Crystal & Space group & System & Theory & Remark & Result \\
\hline
ordered Sc₀.₃₇₅In₀.₁₂₅Al₀.₅N & Pm & oxygen on the nitrogen site (site 3 of 8), 4.17% O & DFT (PBEsol) & doubtful & net spin moment of the cell 0.333 μB; largest spin moment on one atom 0.034 μB \\
ordered AuBr₀.₅I₀.₅ & P4₂cm & 2D form, 2 layers & rVV10 & - & hole mass (harmonic mean over directions) 0.431 m_e \\
La₂WN₄ & Fddd & - & HISS & - & theoretical band gap 2.85 eV \\
ordered Bi₂Te₂Se₀.₅S₀.₅ & P2/m & - & LDA (VWN) & - & theoretical band gap 0.23 eV \\